{"formula": "bare Mo(110)", "case": "surface Mo atom (bonded to H and 10 Mo; level with the adsorbate-free surface's top heavy atom; one of 2 alike) beside reacted PhSH (split into C6H5S (on Mo) and H (on Mo)), coverage 0.89 per nm²", "xc": "r²SCAN+rVV10", "remark": "other products may be lower", "internuclear distance of the molybdenum-hydrogen bond [Å]": 2.01, "length of the shortest molybdenum–molybdenum bond [Å]": 2.65, "Mo-Mo bond length (max) [Å]": 3.15}